Simulation summary

Li2TlGaSe4 (I-42m) | DFT-PBEsol | E_form -0.73 eV atom⁻¹
Sc3Co4Hg (R-3m) | DFT-PBEsol | E_form -0.22 eV atom⁻¹
TaNb2WTe8 (P-6m2) | r2SCAN-L (remark: doubtful: it includes the strain energy of another functional's geometry) | E_form -0.36 eV atom⁻¹
C2N2Se4 (P2_1/c) | N12 (remark: doubtful: it includes the strain energy of another functional's geometry) | E_form 0.42 eV atom⁻¹
Ag6Bi2SC4O16 (Fd-3) | rev-vdW-DF2 (remark: doubtful: it includes the strain energy of another functional's geometry) | E_form -0.92 eV atom⁻¹
TiAlSe3 (Pnma) | SevenNet-0 (machine-learned potential) | E_form -0.85 eV atom⁻¹
ordered BeSe0.5S0.5 (P-4m2) | SevenNet-0 (machine-learned potential) | E_form -0.93 eV atom⁻¹
Ag8CuBi3 (P3m1) | hybrid DFT (HSE06) | E_form 0.18 eV atom⁻¹